An O atom (bonded to 3 In and 1 Zn; 2.47 Å from the defect) at an O vacancy holding one H (charge -1; as H on metal; the missing O was bonded to 3 In; nearest metals In at 1.7 Å, In at 1.9 Å, In at 2.3 Å, Zn at 3.0 Å and In at 3.8 Å) in amorphous In-Zn-O with In:Zn = 5:1 was studied in HSE06 on r2SCAN geometries (remark: such values missed their lab check; a learned potential made the glass; it may ionize in a larger cell; metals trap two of the electrons, and in HSE06 such forms are almost never as stable as charge +1), where its oxygen-17 quadrupolar coupling C_Q equals 2.06 MHz.

Within rev-vdW-DF2//r2SCAN+rVV10, the reaction O-H* + Si(OEt)4 + MeNH2 → O-Si(OEt)3* + EtOH + MeNH2 (first ligand exchange) on α-cristobalite SiO2(101) with 4.9 single silanols per nm² (1.63 nm² cell) (remark: not checked against measurements) is found to have a joint adsorption energy of both molecules before reaction, negative if bound of -2.02 eV, a ΔE_rxn (separated reactants → separated products) of -0.68 eV, a net energy change from isolated reactants to isolated products at the most favorable site examined of -1.00 eV, an energy of reaction with all products still adsorbed, relative to the isolated reactants of -2.33 eV and a desorption energy of the two gas-phase products of 1.65 eV.

An In atom (neighbours O at 2.02, 2.08, 2.14 and 2.27 Å; nearest metal In at 3.11 Å; 3.53 Å from the defect) at an O vacancy (charge +2; the missing O was bonded to 2 In and 2 Zn; nearest metals In at 2.0 Å, In at 2.2 Å, Zn at 2.6 Å, Zn at 2.9 Å and Zn at 3.1 Å) in amorphous InGaZnO_x (In/Ga/Zn molar ratio 3/1/1) was studied in r2SCAN (remark: such values missed their lab check, which had only other elements; a learned potential made the glass; includes a lasting rearrangement of the glass; the sign means little, as η is near 1), where its nuclear quadrupole interaction constant C_Q(¹¹⁵In) equals -346 MHz and its electric field gradient asymmetry parameter equals 0.96.

the reaction Ir(C2H4)2(Cp)* → Ir(C2H4)2* + (Cp)* on Ir(111) precovered with 5.0 O per nm² (simulation cell of 1.61 nm² in the surface plane) was studied in rev-vdW-DF2 (remark: this method missed its lab check on clean surfaces' barriers; any barrier to entering the layer is left out; the saddle is mainly another motion than the bond's breaking), where its transition-state energy referenced to the vapor-phase reactant equals -0.03 eV.

an unsupported (001) nanosheet comprising 6 cationic layers of orthorhombic Pca21-HfO2 (polar c axis, 1 H2O adsorbed on each surface per 26 Å² cell, surfaces labeled by the as-cut polarization) was studied in r2SCAN+rVV10 (remark: not checked against measurements; the film left that phase as it relaxed, and what it became depends on the search), where its ⟨M–O⟩ bond length of 3-coordinated O at the positive polar (P⁺) termination equals 2.09 Å and its average Bader charge of 3-fold coordinated O on the positive polar surface equals -1.32 e.

Within PBEsol on HSE06 geometries, F on O's site next to Ge on Al's site in alpha-Al2O3 [R-3c] (charge -1, spin 1/2, about C1 symmetry, nucleus: O with 4 Al at 1.87 to 1.99 Å, 2.86 Å from the atom with the most spin) (remark: this charge is never the stable one) is found to have an isotropic part of the ¹⁷O hyperfine tensor of -47.1 MHz, an anisotropic part b of the ¹⁷O hyperfine interaction (A∥ = a_iso + 2b) of -3.88 MHz, a ¹⁷O quadrupole coupling constant of 2.07 MHz and a Voronoi atomic spin population ρ of 0.043 electrons.

gaseous Cr(C2H4)(CO)4⁺ (quartet, cation of: tetracarbonyl(ethylene)chromium) was studied in ωB97X-D3(BJ) (remark: a ground state's spin is unsure), where its shortest distance from the central chromium atom to a ligand carbon atom equals 2.032 Å, its longest centre–ligand distance r_max(Cr–C) equals 2.543 Å, its smallest C–Cr–C bond angle equals 89 degrees, its maximum bond angle θ(C-Cr-C) equals 168 degrees, its smallest C-Cr-C2H4 angle equals 96 degrees and its largest C-Cr-C2H4 angle equals 102 degrees.

A Ge atom (bonded to 2 Si at 2.38 Å and 2 Ge at 2.42 to 2.44 Å; 4.4 Å from the defect's centre; 0.7 Å into the Si0.5Ge0.5 from the interface) at interstitial H (charge -1; 0.5 Å into the Si from the interface) in a stack of pseudomorphic Si0.5Ge0.5 on Si(001) was studied in HSE06 ΔSCF (remark: atoms' shifts narrowly missed their lab check; one small model of the interface), where its Ge 2p chemical shift relative to the same atom in the absence of the defect equals -0.24 eV.

Within r2SCAN molecular dynamics, the recoil ejection of ZrF from the surface of (-111) facet of monoclinic ZrO2, bare before replacement of O by 2 F at 6.8 nm⁻² (E_kick = 14.21 eV away from the surface along its normal, on ZrF as a whole incl. bridging ligands, single run, 4 Zr-O, 3 Zr-F and 1 F-Zr anchoring bonds, Zr 2.95 Å below the topmost atom, 1.33 nm² cell, 0 K, fragment tracked as kicked atoms with attached ligands, dissociated ones removed) (remark: may be off, as the trajectory didn't conserve energy well) is found to have a m_sph of the departing fragment at t = 107.62 fs of 0.00 Bohr magnetons, a m_sph of the departing fragment at t = 136.34 fs of 0.00 Bohr magnetons, a m_sph of the departing fragment at t = 175.34 fs of 0.00 Bohr magnetons, a m_sph of the departing fragment at t = 217.34 fs of 0.00 Bohr magnetons and a m_sph of the departing fragment at t = 253.34 fs of 0.00 Bohr magnetons.

Within HSE06-D3(BJ) on r2SCAN+rVV10 geometries, a bilayer of GaSe-type Ga2SSe (Se-Ga-Ga-S from the bottom) on GaSe-type Ga2SSe (S-Ga-Ga-Se from the bottom) in AbbA BccB stacking (sites lettered from the bottom, anions in capitals) (remark: not checked against measurements) is found to have a potential step (top vacuum minus bottom vacuum) of -15.7 mV.

the dissociation of adsorbed HI into adsorbed H and I on Mo(110) with 4.5 preadsorbed N(CH3)2 per nm² (simulation cell of 1.12 nm² in the surface plane) was studied in rev-vdW-DF2 (remark: this method missed its lab check on clean surfaces' barriers; the layer rearranges into a higher form than its reference, and a lower one may exist; the clean surface was searched harder than the layer; the saddle is mainly another motion than the bond's breaking; the clean surface's value is doubtful), where its TS energy shift, covered minus clean surface, gas-referenced equals 0.73 eV.

a bilayer of ZrSSe (S-Zr-Se from the bottom) on ZrSe2 in AbC BaC stacking (sites lettered from the bottom, anions in capitals, strained to a common lattice) was studied in r2SCAN+rVV10 (remark: not checked against measurements), where its valence band maximum at the Γ point with respect to the top-surface vacuum level equals -6.028 eV, its layer-projected weight of the valence band maximum (VBM) on layer 1 from the bottom equals 99 %, its layer-projected weight of the valence band maximum (VBM) on layer 2 from the bottom equals 1 %, its M-point conduction-band minimum (CBM) measured from the upper-surface vacuum level equals -5.297 eV, its share of the CBM partial charge density in layer 1 from the bottom equals 100 % and its share of the CBM partial charge density in layer 2 from the bottom equals 0.00 %.